DFT results

According to rVV10, C2H6O6 (space group No. 14) (external pressure of 3 GPa) has a conduction-band effective mass of 4.10 m0.